Simulation summary

Crystal, Symmetry, Case, Functional, Remark, Result
"amorphous mixed oxide of indium, gallium and zinc in the atomic proportions 5:1:6", -, "O atom (bonded to 3 In and 1 Zn; 2.72 Å from the defect) at an O vacancy holding two H (charge 0; as two H on metals; the missing O was bonded to 1 In and 3 Zn; nearest metals Zn at 1.9 Å, Zn at 1.9 Å, In at 2.1 Å, Zn at 2.2 Å and In at 3.6 Å)", r2SCAN meta-GGA, such values missed their lab check; a learned potential made the glass, ¹⁷O NMR quadrupolar coupling parameter C_Q -1.46 MHz; electric field gradient asymmetry parameter 0.80
Ca3Zr2O7 (Ruddlesden-Popper), -, "(001) film at -2% biaxial strain, space group Cmc21", r²SCAN+rVV10, not checked against measurements, "total-energy difference (strained minus stress-free cell) 149.4 meV per formula unit; avg. in-plane stress (tensile +, compressive −) -5.8 GPa"
"Si(100)-(2×1), with one H on each dimer atom", -, "etch step (*Ge)(*Si)(*SiH)SiH + H2O2(g) → (*Ge)(*Si)SiH(OH) + *SiH(OH) (H2O2 breaking the Si-Si dimer bond; Ge in place of one of the site's Si neighbours), 1.18 nm² cell", r²SCAN+rVV10, not checked against measurements, energy of adsorption before the reaction step (negative if bound) -0.26 eV; reaction energy relative to the separated reactants -5.31 eV
the reaction RhH(PF3)* → RhH* + PF3* on Si-terminated MnP-type RhSi(011) (axes b < a < c), -, -, optB88-vdW//rev-vdW-DF2, this method puts whole depositions too far uphill, energy of reaction with all species adsorbed separately 0.70 eV
"amorphous Si3N4 film surface with NH2 and NH site densities of 4.3 and 4.3 nm⁻², respectively", -, "reaction N-H* + MoCl5 → N-MoCl4* + HCl at a full inhibitor layer of CF3COOH (bound by CF3COOH + NH2* → C2O2F3* + NH3; 3.4 per nm²), less one molecule per cell,, cell footprint 1.16 nm²", r²SCAN+rVV10, one patch of a glass that a learned potential made; the slab has a lower form, reacting Mo···N separation at the transition state 2.02 Å; reacting N···H separation at the transition state 1.68 Å; reacting Mo···Cl separation at the transition state 2.72 Å; reacting H···Cl separation at the transition state 1.36 Å
MoO(NH)* → MoON* + H* on the Mo/N-terminated β-Mo2N(001) surface, -, -, harmonic transition-state theory on optB88-vdW//rev-vdW-DF2, the same calculation in rev-vdW-DF2 missed its lab check on barriers, "log10(k_1/s⁻¹), forward step, T = 200 °C -2.8; log10(k_1/s⁻¹), forward step, T = 300 °C 0.0; log10(k_1/s⁻¹), forward step, T = 400 °C 2.0; log10 of the site-normalized backward rate constant in s⁻¹ at unit coverages, 300 °C 3.8"
non-crystalline Al2O3 with 7.2 surface OH groups per square nanometer, -, "reaction Mo(CO)6 → Mo(CO)5* + CO at a full inhibitor layer of isopropanol (bound by iPrOH + OH* → C3H7O* + H2O; 3.6 per nm²), 10 Pa gas pressure, 1.11 nm² cell", transition-state theory on r²SCAN+rVV10, "not checked against measurements; a surface atom is drawn up, over an unknown barrier; from a constrained structure, not a true saddle; one patch of a glass that a learned potential made; the slab has a lower form; with estimated vibrations", log10 of the attempt frequency for reaction from the adsorbed state in s⁻¹ at 250 °C 12.3; log10(k/s⁻¹) from the adsorbed state at 250 °C -30.5
second intermediate in the aqueous cleavage of the Ge-O bond of Ge(OH)3-OSiH3 (a cluster model of SiGe's oxide) by HCl, -, "3 further explicit waters, etchant at 1 mol/L, its parts already together, associative path; at this point: adduct", ωB97M-V/SMD//B3LYP-D4, -, Ge(central)–O(leaving) Wiberg index 0.38; net atomic charge of the germanium centre from intrinsic atomic orbitals 1.60 e; partial charge on the leaving oxygen from intrinsic atomic orbital analysis -0.84 e; Wiberg index of the Ge–Cl bond just formed 0.67
"zinc- and germanium-codoped wurtzite AlN, with 4.17% and 4.17% of cation sites occupied, respectively", -, "cell and ions relaxed to zero stress, single Al44Zn2Ge2N48 SQS cell", DFT (PBEsol), -, v_L along c at constant D 10.42 km/s
"Ti/C co-substituted wurtzite AlN (8.33% of cation sites Ti, 8.33% of anion sites C)", -, "cell and ions relaxed to zero stress, single Al44Ti4C4N44 SQS cell", DFT-LDA, -, v_L along c at constant D 10.19 km/s
the reaction P2* → 2 P* on Al/Ir-terminated IrAl(110), -, -, harmonic transition-state theory on rev-vdW-DF2, "this method missed its lab check on barriers; an adsorbate's atoms are at most weakly bonded to each other; no saddle, and the path may rise further", "log10(k_1/s⁻¹), forward step, T = 200 °C 12.2; log10(k_1/s⁻¹), forward step, T = 300 °C 12.3; log10(k_1/s⁻¹), forward step, T = 400 °C 12.4"
interstitial-type H defect near the interface of a monoclinic HfO2(001) layer on non-crystalline SiO2, -, "5.6 Å into the monoclinic HfO2 from interface 2, bonded to 1 O at charge +1, bonded to 3 Hf at charge -1, Fermi level at the VBM of monoclinic HfO2, against H2 molecules", HISS, "one site in one model; the H stays a proton, with its electrons on the stack's own atoms; not checked against measurements", defect formation energy E_f for q = 0 2.87 eV
rock-salt zirconium(III) nitride, "Fm-3m, #225", germanium-on-zirconium substitution (Ge_Zr), RPBE, not checked against measurements, "one third of the trace of the isotropic elastic dipole tensor, Tr(P)/3 (positive if the defect expands the lattice) 2.9 eV"
amorphous InGaZnO4 quenched at 3 K/ps, -, "Zn atom (bonded to 4 O; 3.26 Å from the defect) at interstitial H (charge -1; as a hydroxyl; nearest metals Zn at 2.5 Å, Zn at 2.6 Å, Ga at 2.7 Å, Zn at 2.8 Å and Ga at 3.2 Å)", r2SCAN meta-GGA, "such values missed their lab check; a learned potential made the glass; metals trap two of the electrons, and in HSE06 such forms are almost never as stable as charge +1; includes a lasting rearrangement of the glass", ⁶⁷Zn NQCC (C_Q) 26.4 MHz; electric field gradient asymmetry parameter 0.52
CHNH2* dissociation into NH2* and CH* on F-precovered Ir(111) (9.7 F/nm²), -, 1.03 nm² of surface per periodic cell, rev-vdW-DF2, not checked against measurements, energy of reaction with all species adsorbed separately 0.36 eV
isolated Al adatom on tetragonal D0_22 Al3Hf(112) with Al termination, -, lowest-energy surface reconstruction found within the (1×1) cell, RPBE + transition-state theory with r²SCAN vibrations, the same calculation in r2SCAN missed its lab check on pure metals' adatoms; uses lower magnetic states in which it wasn't relaxed, log10 of the defect diffusion coefficient in cm²/s at 300 °C perpendicular to [11-1] -8.0; common logarithm of the surface mass-transport product δD (cm³/s) across [11-1] in stoichiometric material at 100 °C -25.0; common logarithm of the surface mass-transport product δD (cm³/s) across [11-1] in stoichiometric material at 300 °C -19.4; common logarithm of the surface mass-transport product δD (cm³/s) across [11-1] in stoichiometric material at 400 °C -17.8
"fluorinated MgO(111), with 13.1 bridging F per nm²", -, "band of the antisymmetric Mg-F stretch of F bonded to three Mg (mixed with the motion of the slab's own bonds; 15 modes per cell), cell covering 0.9 square nanometres", r²SCAN+rVV10, such values missed their lab check in r2SCAN+rVV10, mean harmonic wavenumber weighted by IR intensity 414 1/cm
zinc-blende gallium monoarsenide, "F-43m, #216", "iridium in an interstitial position (Ir_i), spin-polarized, total moment 1 μB at charge state 0 and 0 μB at charge state -1", DD-r²SCAN, -, ΔQ in the one-dimensional configuration coordinate diagram (0/-1) 5.64 amu^½ Å; maximum atomic displacement between charge states 0 and -1 0.31 Å
am-Ga2O3, -, "Ga atom (bonded to 5 O at 1.83 to 1.98 Å), pristine structure from quench run 1", r2SCAN meta-GGA, "such values missed their lab check; a learned potential made the glass; the sign means little, as η is near 1", C_Q(⁷¹Ga) -16.9 MHz; electric field gradient asymmetry parameter 0.98
Fe single atom on defective free-standing 1H-WS2 monolayer with a seven-atom vacancy (1 W + its 6 S neighbours), -, -, r²SCAN+rVV10, "not checked against measurements; the empty opening is metastable; the atom falls into the opening, which then holds it; leaving the opening costs more", energy barrier for passing through the monolayer from the landing site 0.00 eV
the gas-phase dissociative electron attachment e⁻ + Al(iPr)Cl2 → AlCl2⁻ + iPr, -, -, ωB97M-V//ωB97X-D3(BJ), not checked against measurements, minimum energy thermochemically required for the reaction at 0 K 0.77 eV
pristine wurtzite ZnO(10-10), -, "reaction Zn(acnac)2* + 2 H* (on O) → Zn vacancy holding 2 H + Zn(acnac)2(g) (acnac = 4-iminopent-2-en-2-olate) at a top Zn atom (originally bonded to 3 O), simulation cell with a 1.34 nm² cross-section parallel to the surface", r²SCAN+rVV10, not checked against measurements; a state may be metastable; crowded by its periodic images, E_des of the etch product 3.43 eV
"amorphous mixed oxide of indium, gallium and zinc in the atomic proportions 4:1:1", -, "O atom (bonded to 3 In and 1 Zn; 3.98 Å from the defect) at an O vacancy (charge +2; the missing O was bonded to 3 In and 1 Ga; nearest metals Ga at 1.6 Å, In at 2.1 Å, In at 2.5 Å, In at 2.8 Å and In at 3.3 Å)", HSE06 on r²SCAN geometries, such values missed their lab check; a learned potential made the glass, ¹⁷O NMR quadrupolar coupling parameter C_Q 2.41 MHz
4H-carborundum, "P63mc, #186", "hydrogen-on-carbon substitution (H_C), site 2a, first coordination shell 4 × Si, average site–Si distance 1.89 Å", DD-RSH-CAM, -, (+3/+1) transition level above the valence band 0.98 eV; (+3/+1) transition level below the conduction band 2.36 eV; (+1/0) donor level above the valence band 2.12 eV; (+1/0) donor level below the conduction band 1.22 eV; (0/-1) acceptor level above the valence band 2.73 eV; (0/-1) acceptor level below the conduction band 0.61 eV